Formula & Case & Method & Product bond length r(S–Ga) for the newly formed bond [Å] & Product bond length r(H–P) for the newly formed bond [Å] \\
\hline
clean mixed-dimer 2×4 reconstruction of GaP(001) & reaction H2S(g) → SH* + H* (dissociative adsorption; SH goes to the Ga atom and H to the P atom) at the two atoms of one dimer (bare Ga and bare P), 2.36 nm² cell & r2SCAN+rVV10 & 2.25 & 1.41 \\